La2B3C2 [P2/m] was studied in DFT-r2SCAN, where its product of resistivity and electron mean free path along the least favourable axis equals 30.7 ×10⁻¹⁶ Ω m² and its spin polarisation of the current equals -4 %.
Li4MnF7 [P-1] was studied in DFT-HSE06, where its calculated minimum direct band gap equals 3.81 eV.
Within DFT-r2SCAN, Nb2MoSn [P4_2/mmc] is found to have an average volume per atom of 17.8 A^3/atom.
Y2PtSi3 [P6/mmm] was studied in DFT-r2SCAN, where its mean atoms-in-molecules (AIM) charge on Y equals 1.75 e, its mean atoms-in-molecules (AIM) charge on Pt equals -2.22 e and its mean atoms-in-molecules (AIM) charge on Si equals -0.43 e.
BaSr6Ca [C2/m] was studied in DFT-r2SCAN, where its C46 equals -2.3 GPa.
Within DFT-HSE06, AgCuF3 [P2_1/c] is found to have a highest Cu on-site moment magnitude within atom-centered spheres of 0.81 μB.
EuGa2Br8 [C2/m] was studied in r2SCAN+rVV10 shifted to the HSE06 gap, where its calculated absorption edge offset above Eg equals 0.14 eV, its photon energy at which the direct absorption coefficient reaches 10 μm⁻¹ equals 5.98 eV, its direct optical absorption coefficient α at λ = 589 nm equals 0.00 per μm and its ideal solar cell efficiency η (thickness L = 0.5 μm, direct absorption) equals 8.1 %.
Within DFT-r2SCAN, L12 NbCo3 [Pm-3m] is found to have a Nb 4d PDOS per atom integrated over occupied states of 4.4, an occupied Nb 4d band center relative to the Fermi level of -3.32 eV, a Co 3d PDOS per atom integrated over occupied states of 7.9 and an occupied Co 3d band center relative to the Fermi level of -1.99 eV.
Within r2SCAN+rVV10, C2P4O4S4F4 [P2/c] is found to have a mean atoms-in-molecules (AIM) charge on C of 0.29 e, a mean atoms-in-molecules (AIM) charge on P of 3.02 e, a mean atoms-in-molecules (AIM) charge on O of -1.58 e, a mean atoms-in-molecules (AIM) charge on S of -0.93 e and a mean atoms-in-molecules (AIM) charge on F of -0.66 e.
Within r2SCAN+U, V2O3F3 [P1] is found to have a C44 of 51.5 GPa, a C55 of 57.1 GPa, a C66 of 56.9 GPa, a C14 of -18.2 GPa, a C15 of -1.2 GPa and a C16 of 3.1 GPa.
Within r2SCAN+rVV10, Tb7RhBr12 [R-3] is found to have a valence-band separation Ev1 − Ev2 of 0.00 eV.
Within DFT-r2SCAN, MgNb2Rh2 [P4/mbm] is found to have an average interband contribution to Im(ε) in the 800–2500 nm range of 40.
MgRh2Al2 [P4/mbm] was studied in DFT-r2SCAN, where its bare conduction-electron plasma energy Ep equals 5.27 eV, its minimum principal-axis bare plasma energy ħω_p,min equals 4.35 eV, its lowest bulk plasmon energy equals 16.26 eV, its localised surface plasmon Q factor (−ε1/ε2) for 633 nm light equals 0.58, its solar absorptance of an opaque sample equals 41 % and its daylight transmittance of a 10 nm film equals 38 %.
Within DFT-r2SCAN, Mg8IrPd2 [Immm] is found to have a bulk modulus B0 of 74 GPa.
Within r2SCAN+rVV10, TaP2Se6 [R3] is found to have a C15 of 3.3 GPa.
Within DFT-r2SCAN, La3Sn2Ge2 [Immm] is found to have an imaginary part of the interband dielectric function at 3 eV of 15 and an imaginary part of the interband dielectric function at 5 eV of 8.1.
Mg5InBi4 [C2/m] was studied in r2SCAN+rVV10, where its average volume per atom equals 29.4 A^3/atom.
Within DFT-r2SCAN, Y6Ir5Au [Immm] is found to have an average Bader volume per Y atom of 13.9 Å³, an average Bader volume per Ir atom of 27.1 Å³ and an average Bader volume per Au atom of 25.8 Å³.
Y4SbAs2Te [P2/m] was studied in r2SCAN+rVV10, where its bare conduction-electron plasma energy Ep equals 3.59 eV, its minimum principal-axis bare plasma energy ħω_p,min equals 3.40 eV, its lowest bulk plasmon energy equals 0.99 eV, its spectral width of the transmission window above the plasmon equals 0.08 eV, its solar absorptance of an opaque sample equals 64 % and its daylight transmittance of a 10 nm film equals 45 %.
Within DFT-r2SCAN, Sr2Pd4ZnAs3 [P-4m2] is found to have a main component Vzz of the EFG tensor at Sr of 0.55 ×10²¹ V/m², a Sr quadrupolar asymmetry parameter ηQ of 0.13, a magnitude of CQ(Sr) of 4.03 MHz, a position of the highest-frequency peak in the strontium NQR spectrum of 0.671 MHz, a main component Vzz of the EFG tensor at Zn of 2.51 ×10²¹ V/m² and a Zn quadrupolar asymmetry parameter ηQ of 0.00.
Within DFT-r2SCAN, La2CuZn4Ge3 [P-4m2] is found to have a La-5d N(EF) per eV per La atom of 0.34, a La-4f N(EF) per eV per La atom of 0.053, a Cu-3d N(EF) per eV per Cu atom of 0.048, a Zn-3d N(EF) per eV per Zn atom of 0.007, a Ge-4s N(EF) per eV per Ge atom of 0.014 and a Ge-4p N(EF) per eV per Ge atom of 0.13.
Within DFT-r2SCAN, Tb3Ni6Ga2 [Im-3m] is found to have a main component Vzz of the EFG tensor at Ni of -2.90 ×10²¹ V/m², a Ni quadrupolar asymmetry parameter ηQ of 0.06, a magnitude of CQ(Ni) of 11.4 MHz, a position of the highest-frequency peak in the nickel NQR spectrum of 5.68 MHz, a main component Vzz of the EFG tensor at Ga of 4.33 ×10²¹ V/m² and a Ga quadrupolar asymmetry parameter ηQ of 0.00.
Within DFT-r2SCAN, Ni3CrS4 [P-43m] is found to have an average volume per atom of 17.3 A^3/atom.
C9H12Cl2NO4P [P-1] was studied in r2SCAN+rVV10, where its calculated minimum direct band gap equals 2.74 eV.
Within DFT-HSE06, Fr2TaBr6 [Fm-3m] is found to have a calculated Eg of 1.29 eV.
Within DFT-r2SCAN, Sc2FeRuRh4B2 [P4/mbm] is found to have a local magnetic moment on Sc of -0.07 μB, a local magnetic moment on Fe of 3.44 μB, a local magnetic moment on Ru of 0.04 μB and a local magnetic moment on Rh of 0.31 μB.
Within DFT-r2SCAN, Tl2Cu2Zr3S8 [C2/m] is found to have a S 3p PDOS per atom integrated over occupied states of 4.7 and an occupied S 3p band center relative to the valence band maximum of -3.02 eV.
Within DFT-r2SCAN, Zr2TaAl2 [P4/mbm] is found to have a DOS(EF) (with SOC) of 0.75 per eV per atom and a cohesion energy calculated with SO coupling of 5.51 eV/atom.
Fr5AgSb2 [R-3m] was studied in r2SCAN+rVV10 shifted to the HSE06 gap, where its no(589 nm) equals 3.38 and its nc(589 nm) equals 4.30.
Sr3B6O11F2 [P2_1] was studied in DFT-r2SCAN, where its mean atoms-in-molecules (AIM) charge on Sr equals 1.71 e, its mean atoms-in-molecules (AIM) charge on B equals 2.43 e, its mean atoms-in-molecules (AIM) charge on O equals -1.64 e and its mean atoms-in-molecules (AIM) charge on F equals -0.86 e.
K3TlCu2F9 [C2] was studied in r2SCAN+U, where its Cu–F nearest-neighbor distance equals 1.89 Å, its Tl–F nearest-neighbor distance equals 2.26 Å and its K–F nearest-neighbor distance equals 2.68 Å.
Fe2Ni2Ir [C2/m] was studied in r2SCAN + spin-orbit coupling, where its magnetocrystalline anisotropy K equals 10.1 MJ/m³, its magnetocrystalline anisotropy energy equals 0.95 meV per magnetic atom, its magnetic anisotropy field HK equals 16 T, its magnetic hardness parameter κ equals 2.23, its upper bound on (BH)_max equals 507 kJ/m³ and its spin contribution to the magnetization equals 1.60 T.